1. KYHf2O6 (space group P4/mmm): PBEsol density 7.291 g/cm³, mean distance to the nearest neighbour 2.178 Å, lattice constant a 4.028 Å, lattice constant c 8.155 Å, mean distance from the Y site to its 12 nearest neighbours 2.706 Å
2. TiMoN2 (space group P-3m1), +1.5% biaxial strain in the (0001) plane: PBEsol mean Fermi velocity 3.315 10⁵ m/s, energy relative to the unstrained cell 8.396 meV/atom, mean in-plane stress, positive in tension 9.454 GPa
3. Si7C (space group Cm): PBEsol density of states within about 0.2 eV of the Fermi level 0.108 states/eV per atom
4. L12 TiPt3 (space group Pm-3m): PBEsol energy of formation -0.88 eV per atom